First-principles data

(11$\bar{2}$0)-oriented AgCu$_2$ surface (P$\bar{3}$m1), 5.4 Å slab | SG4 | WF: 4.19 eV
(100)-oriented titanium orthosilicate surface (P$\bar{4}$2$_1$m), 6.6 Å slab | SevenNet-0 (machine-learned potential) | E$_{surf}$: 0.65 J/m^2
IrCuAl$_2$ (Fm$\bar{3}$m), Va$_{Al}^{×}$ center, supercell of 32 atoms | DFT-r2SCAN | mean outward NN displacement Δr around the defect: -0.062 Å | largest displacement magnitude among host-lattice atoms: 0.157 Å
YCuP (I4$_1$md), Lu$_{Y}$ center, 1 of 10 replaced | DFT-r2SCAN | lattice parameter along the a axis: 3.916 Å | unit-cell edge length c: 13.64 Å | mean dopant-site bond length (CN = 12): 2.976 Å | volumetric strain based on volume per atom: -0.539 %
PbF3 (Fm-3m), (001) surface, 13.5 Å film | DFT-PBEsol | E$_{surf}$: 0.18 J/m^2
Ca8BiSb5 (I-4), In substituting for Sb (site 1 of 2), 1 in 10 | DFT-HSE06 | mean density of states in a window of roughly ±0.4 eV centred on E$_F$: 0.143 states/eV per atom
Ti$_4$CoIr$_3$ (Cmmm) | PBEsol+DMFT | largest long-lived d-shell local moment in the paramagnetic state: 1.216 Bohr magnetons | maximum instantaneous local moment of a d shell: 1.678 Bohr magnetons
trinickel silicide (I4/mmm), Va$_{Ni}^{×}$ center (site 3 of 3), Ni-rich case, periodic cell with 32 atoms | DFT-HSE06 (remark: doubtful: it includes the strain energy of another functional's geometry) | E$_{form}$: 0.71 eV
MgHfNi$_2$ (P4/mmm) | DFT-PBEsol | mean density of states in a window of roughly ±0.4 eV centred on E$_F$: 0.703 states/eV per atom
(101)-oriented RbCo$_2$Se$_2$ surface (I4/mmm), 7.4 Å slab | DFT-PBEsol | average nearest-neighbour interatomic distance: 2.472 Å | extent of the slab's atomic coordinates along the surface normal: 6.357 Å | shortest interatomic distance d$_{min}$: 2.180 Å
(110)-oriented Ru$_2$GeSi surface (Fm$\bar{3}$m), 8.4 Å slab | DFT-PBEsol (remark: doubtful) | mean density of states in a window of roughly ±0.2 eV centred on E$_F$: 0.474 states/eV per atom
Sc3Cu3SeS5 (P31m) | DFT-HSE06 | atomic volume: 18.9 Å³/atom
cadmium silicon phosphide (I$\bar{4}$2d), Na$_{Cd}$ center, 1 of 8 replaced | DFT-r2SCAN | net spin magnetic moment per cell: 0.998 Bohr magnetons | largest atomic spin magnetic moment: 0.110 Bohr magnetons
SrCuRhSb$_2$ (P4/nmm) | DFT-r2SCAN | mean density of states in a window of roughly ±0.2 eV centred on E$_F$: 0.402 states/eV per atom
(11$\bar{2}$0)-oriented TaCoNiSi$_3$ surface (R3m), 7.7 Å slab | DFT-HSE06 | WF: 4.55 eV
Hf$_2$ZrNbS$_8$ (P3m1), Br$_{S}$ center (site 1 of 8), 1 of 32 replaced | HISS | mean density of states in a window of roughly ±0.4 eV centred on E$_F$: 0.243 states/eV per atom
Nb$_2$VGe$_6$ (C222) | HSE12s | atomic volume: 15.3 Å³/atom
Ta$_5$WTiC$_7$ (R3m), Nb$_{Ta}$ center (site 5 of 5), 20% Nb-doped | DFT-r2SCAN | mean density of states in a window of roughly ±0.4 eV centred on E$_F$: 0.323 states/eV per atom
2H-YCuO$_2$ (P6$_3$/mmc), Ta$_{Y}$ center, 25% Ta-doped | WC | calculated largest eigenvalue gap in the neighborhood of the Fermi level: 0.585 eV | calculated energy gap between occupied and unoccupied states: 0.000 eV [lab value: undoped YCuO2 (phase not stated): optical gap 3.5 eV]
Sc3RuCo2Sn3 (P-62m) | BEEF-vdW (remark: doubtful) | largest atomic spin magnetic moment: 0.420 Bohr magnetons
(100)-oriented MoIrAl surface (Imma), 13.7 Å slab | optB86b-vdW | WF: 5.12 eV
InGa3N2As2 (Cm), (010) surface, 7.2 Å film | DFT-HSE06 | calculated band gap: 0.92 eV
PdNiAuIn (Pmmm), Ni$_{In}^{×}$ center, 32-atom cell, chemical potentials of the pure elements | r2SCAN+rVV10 | E$_{form}$: 1.83 eV
(10$\bar{1}$1)-oriented Au$_3$Ag$_2$Sn$_3$ surface (P6$_3$/mcm), 11.2 Å slab | DFT-HSE06 | calculated band gap: 0.00 eV